Si–O bond-breaking reaction of the HF₂⁻ anion with the tin silicate cluster SiF₃-OSn(OH)₃ in water, 3 additional explicit waters, etchant concentration 1 mol/L, associative mechanism, alternative to the lowest-energy path located by LC-ωPBE-D3(BJ)/SMD//B3LYP-D4 (remark: this method missed its lab check; the metal has fewer neighbors than in many solids, so may react far more easily than its film; the metal may hold too few waters; forms with a further bridge, which can be much lower, were left out) -> Gibbs energy of activation at 25 °C taken as the largest increase from the reactants or any preceding minimum 48.7 kJ/mol
O-covered Mo(110) (0.50 ML, threefold sites, 2×1), C atom (bonded to 2 H and 2 C; one of 2 alike) of intact adsorbed BuNH2, at a coverage of 0.89/nm² by RPBE ΔSCF on r²SCAN+rVV10 geometries (remark: not checked against measurements; the hole is probably overscreened in this small cell) -> core-level C 1s binding-energy shift (relative to C bonded to 2 H and 2 C in gaseous BuNH2, a mean over 2 such atoms, after adding the adsorbate-free surface's work function) -0.32 eV
gaseous PtMe2(PMe3), name: dimethyl(trimethylphosphine)platinum by binary-encounter-Bethe (BEB) theory on Hartree-Fock orbitals with an ωB97M-V threshold (remark: not checked against measurements) -> total ionization cross section at an incident electron energy of 50 eV 24.0 Å², total ionization cross section at an incident electron energy of 70 eV 25.2 Å², total ionization cross section at an incident electron energy of 100 eV 24.4 Å², total ionization cross section at an incident electron energy of 200 eV 19.2 Å², total ionization cross section at an incident electron energy of 500 eV 11.2 Å², total ionization cross section at an incident electron energy of 1000 eV 6.78 Å²
O vacancy with 2 N in place of 2 O beside it near the interface of amorphous HfO₂ on amorphous In₂O₃, at a depth of 1.0 Å in amorphous HfO₂ from interface 1 by HSE06 hybrid DFT (remark: one site in one model; the defect moves or rebonds away from this site; this method missed its lab check) -> isotropic 14N hyperfine splitting constant of the atom bearing the most spin density, in the +1 charge state 21.5 MHz
CH₂CH₂I adsorbate on Rh(111) predosed with 1.3 hfac per square nanometre, 1.57 nm² cell, hfac: hexafluoroacetylacetonate by optB88-vdW//rev-vdW-DF2 (remark: the same calculation in rev-vdW-DF2 missed its lab check on clean surfaces; an adsorbed state may be short-lived) -> formation energy taking CH₄(g), HI(g) and H₂(g) as reference states 0.25 eV
HfF4(100), ligand transfer F* + BCl3 → Cl* + BFCl2, which hands Cl to a top Hf atom (originally bonded to 6 F; already with 1 Cl in place of as many F), 1.52 nm² cell by HSE06-D3(BJ)//r²SCAN+rVV10 (remark: r2SCAN+rVV10 missed its lab check on barriers; no saddle was found) -> ΔE‡ relative to the adsorbed state 0.48 eV
Mo₂C (Pbcn, No. 60), vacancy-mediated Na diffusion, substituting for Mo, with an Mo vacancy partner, cell setting a < c < b by RPBE on r²SCAN geometries (remark: the same calculation in r2SCAN missed its lab check) -> activation energy for diffusion with a frozen-in vacancy concentration 2.61 eV
amorphous InGaZnO₄, Zn atom (neighbours O at 1.89, 1.91 and 2.05 Å; H at 1.82 Å; nearest metal Zn at 3.17 Å; 1.82 Å from the defect) at an O vacancy with one H 2.7 Å away (charge 0; as H on metal; the missing O was bonded to 1 In, 1 Ga and 1 Zn; the metals nearest to the vacant site are In at 2.0 Å, Zn at 2.1 Å, Zn at 2.3 Å, Zn at 3.1 Å and In at 3.2 Å) by r2SCAN meta-GGA (remark: not checked against measurements; a learned potential made the glass; the structure isn't a minimum in HSE06; it may ionize in a larger cell; the isotropic part lacks core polarization; this form is never the stable one in HSE06) -> ⁶⁷Zn isotropic hyperfine parameter A_iso 8.5 MHz, zinc-67 principal hyperfine parameter A of smallest magnitude 6.0 MHz, intermediate-magnitude principal value of the ⁶⁷Zn hyperfine tensor 6.8 MHz, largest-magnitude ⁶⁷Zn A-tensor principal component 12.6 MHz
pristine Ge(100) in the p(2×2) buckled-dimer reconstruction after an uptake of 0.8 HBr nm⁻², recoil ejection of GeBr from the surface, T = 0 K, supercell area 1.28 nm², outward normal recoil of the whole GeBr species, with its Ge atom 2.23 Å deeper than the topmost atom and 3 Ge–Ge bonds to the surface by r2SCAN meta-GGA (remark: this method missed its lab check on differences between elements' cohesive energies) -> energy to remove a neutral GeBr fragment to infinity without any relaxation 5.02 eV
amorphous Al2O3 on amorphous InGaZn4O7, O atom (bonded to 1 O at 1.45 Å, 1 Zn at 2.06 Å and 2 In at 2.24 to 2.27 Å; 3.5 Å from the defect's centre; 5.2 Å into the amorphous InGaZn4O7 from the interface) at interstitial O (charge 0; 2.5 Å into the amorphous InGaZn4O7 from the interface) in a stack by HSE06 ΔSCF (remark: atoms' shifts narrowly missed their lab check; one small model of the interface; includes a wider rearrangement of the stack; atoms move off their sites) -> ΔE_B(O 1s) referenced to the average line position inside the a-InGaZn₄O₇ layer without the defect 2.47 eV
NbF₅* → NbF₄* + F* on Si-terminated NbSi₂(101̄2) with 13.7 Si/nm² preadsorbed, surface cell area 1.53 nm² by harmonic transition-state theory on r²SCAN+rVV10//rev-vdW-DF2 (remark: the same calculation in rev-vdW-DF2 missed its lab check on clean surfaces' barriers; a ligand has nearly left the adsorbed molecule; the layer has a lower arrangement that the search missed; may be too fast, as any rise to the separated fragments isn't counted) -> log10 of the forward rate constant in s⁻¹ at 200 °C 12.1, log10 of the forward rate constant in s⁻¹ at 300 °C 12.2, log10 of the forward rate constant in s⁻¹ at 400 °C 12.2
HCOOH(ads) → CHOH(ads) + O(ads) on Ir(111) at a CH₂CHCH₂ precoverage of 2.9 nm⁻², surface cell area 1.03 nm² by harmonic transition-state theory on optB88-vdW//rev-vdW-DF2 (remark: the same calculation in rev-vdW-DF2 missed its lab check on clean surfaces' barriers) -> log10 of the forward rate constant in s⁻¹ at 200 °C 1.3, log10 of the forward rate constant in s⁻¹ at 300 °C 3.1, log10 of the forward rate constant in s⁻¹ at 400 °C 4.4, log10 of the reverse rate constant in s⁻¹ at 300 °C, per site at unit coverages 6.2
gaseous Ir(C2H4), name: (ethylene)iridium by G0W0@ωB97X-D3(BJ)//ωB97X-D3(BJ) (remark: not checked against measurements) -> ionisation energy of occupied level 13, counted from the highest, degenerate levels grouped 19.6 eV, ionisation energy of occupied level 14, counted from the highest, degenerate levels grouped 24.2 eV
freestanding (100)-oriented ZrO₂ thin film 6 cation layers thick, cut from the ferroelectric orthorhombic Pca2_1 phase, polar c axis, coverage of 2 HF per 26 Å² on each face by r²SCAN+rVV10 (remark: not checked against measurements; the bare film is only metastable; sensitive to the arrangement of H) -> Δ(E_vac − E_VBM) relative to the bare film (bulk VBM, mean of the two faces) -0.17 eV
regular As-As bond near the Al₂O₃/As-terminated GaAs(001) interface, 1.5 Å into the GaAs from interface 2, the lower As-terminated (001) face of GaAs against Al2O3, total charge 0, reaction: among the atoms of As-As + H2, a step that breaks As-As, As-H, As-H, O-Al and Al-H and forms As-H, As-H and As-H by r²SCAN + transition-state theory with a kT/h prefactor (remark: one path at one site in one model; a more direct path may be much lower; more than one step, with one saddle converged; r2SCAN's zero-point terms may not suit the hybrids; not checked against measurements) -> log10(k_forward [s⁻¹]), ZPE included, at 125 °C 1.7, log10(k_forward [s⁻¹]), ZPE included, at 400 °C 6.5, common logarithm of the zero-point-corrected back-reaction rate in s⁻¹ at 125 °C -2.4, common logarithm of the zero-point-corrected back-reaction rate in s⁻¹ at 400 °C 4.1
clean (112̄0) surface of GaN, neutral P atom on N's site, 1.14 nm² surface cell by r²SCAN+rVV10 -> mean bond distance from P in the top atomic layer to neighbouring host atoms 2.31 Å, average P–host bond length for P in the second atomic layer 2.23 Å, avg. P-host bond length (P in atomic layer 3) 2.22 Å, mean host–P bond length, layer 4 2.21 Å, d̄_P-host, fifth atomic layer 2.20 Å